compound	system	functional	remark	result
monoclinic (P21/c) Hf0.5Zr0.5O2 with Si on 6.25% of the cation sites	clamped to the polar phase's (001) plane at 0% biaxial strain, in its own lowest orientation, one quasi-random Hf15Zr15Si2O64 cell	r2SCAN+rVV10	the monoclinic phase is strongly distorted	average Bader charge per Si atom 3.30 e; average Bader charge per Hf atom 2.72 e; average Bader charge per Zr atom 2.69 e; average Bader charge per O atom -1.37 e
non-polar orthorhombic HfO2 (space group Pbcn) doped with 6.25 cat.% Si	εxx = εyy = -3% referred to the polar phase's (001) plane, this phase's own lowest-energy orientation, one SQS realization, Hf30Si2O64	r2SCAN+rVV10	-	average Bader charge per Si atom 3.32 e; average Bader charge per Hf atom 2.73 e; average Bader charge per O atom -1.39 e
antipolar orthorhombic Pbca ZrO2 with a silicon cation fraction of 6.25%	εxx = εyy = +3% referred to the polar phase's (001) plane, this phase's own lowest-energy orientation, one SQS realization, Zr30Si2O64	r2SCAN+rVV10	-	average Bader charge per Si atom 3.27 e; average Bader charge per Zr atom 2.69 e; average Bader charge per O atom -1.36 e